Calculations on Cs$_{2}$MnO$_{4}$Rb in Imm2 (parallel spin alignment) with r²SCAN yield a magnetic moment of 0.2 μB/atom.
Calculations on Ni$_{9}$Sb$_{2}$Zn in P4/mmm with MS0 yield a magnetic moment of 0.2 μB/atom.
Calculations on Hg$_{3}$Se$_{2}$SnTe$_{2}$ in P4/mmm with PBEsol yield a volume of 26 Å³/atom.
With vdW-DF-C09, we obtain for Bi$_{2}$Sb$_{2}$Se$_{3}$Te$_{3}$ in R-3m (R-3m atomic arrangement with 20% mixed pairs) (remark: doubtful: it includes the strain energy of another functional's geometry) an energy per atom referenced to the R-3m-ordered phase with 0% unlike pairs of 4.024 meV atom⁻¹.
With r²SCAN, we obtain for MoRu$_{5}$ in Cmmm (-2% biaxial strain parallel to (001)) a volume of 14 Å³/atom.
Calculations on Ca3Au2Cd2Sb4 in P-3m1 with MACE-MPA-0 (machine-learned potential) yield a formation energy per atom of -0.7 eV/atom.
Experimentally, unstrained SrAl2O4 (P21) has a refractive index of 1.649 (at 589 nm, least principal value). Calculations on SrAl2O4 in P21 (-1% biaxial strain in the (010) plane) with TM yield a strong-absorption onset (α = 10 μm⁻¹) of 5.671 eV, a R at 589 nm of 7.424 %, a real part of the complex refractive index at 589 nm of 1.749, an imaginary refractive index (589 nm) of 0.000, a real part of the complex refractive index at 193 nm of 2.150 and an imaginary refractive index (193 nm) of 0.274.
With HSE06, we obtain for MgZn7S8 in I-42m a computed minimum direct energy gap of 3.501 eV.
Calculations on CGaTi$_{2}$ in R3m with SevenNet-l3i5 (machine-learned potential) yield a formation energy per atom of -0.8 eV/atom.
With PBEsol, we obtain for triclinic Al2SSeTe in No. 1 (P1 ordering, 52% unlike pairs) (remark: doubtful: it relaxed to a cell whose proportions differ from the given one's by over 8%) a median energy of optical transitions of 5.019 eV and an energy relative to the ordered Cm structure of -11.56 meV atom⁻¹.
Calculations on Cu$_{4}$Sc$_{3}$ in I4/mmm (+0.8% biaxial strain parallel to (001)) with r²SCAN yield a unit-cell edge length a of 3.319 Å, a cell length c of 20.82 Å, a ρ$_{calc}$ of 5.634 g/cm3, an average nearest-neighbor distance of 2.679 Å, a min. Sc–1NN distance of 2.686 Å and a distance from Sc to its farthest first-shell neighbor of 2.750 Å.
Calculations on FeIrSe$_{3}$ in Cmc2$_{1}$ with r²SCAN yield a DOS within ~0.2 eV of E$_{F}$ of 0.356 states/eV per atom.
Calculations on AuCoNa$_{2}$O$_{4}$ in Pm (under biaxial strain of +2% in the (100) plane, other dimensions fixed) with HSE06 yield a magnetic moment of 0.0 μB/atom.
With PBEsol, we obtain for CoLa$_{2}$Sn in Pnma a volume of 27 Å³/atom.
With HSE06+D3, we obtain for C$_{4}$OS$_{5}$ in Pc (under an applied pressure of 2 GPa) a computed E$_{gap}$ of 2.2 eV.
Calculations on Be$_{2}$STe$_{3}$Zn$_{2}$ in Pmm2 (under an applied pressure of 2 GPa) with PBEsol yield a strong-absorption onset (α = 10 μm⁻¹) of 2.898 eV, a R at 589 nm of 28.03 %, a real part of the complex refractive index at 589 nm of 3.249, an imaginary refractive index (589 nm) of 0.068, a real part of the complex refractive index at 193 nm of 1.683 and an imaginary refractive index (193 nm) of 2.720.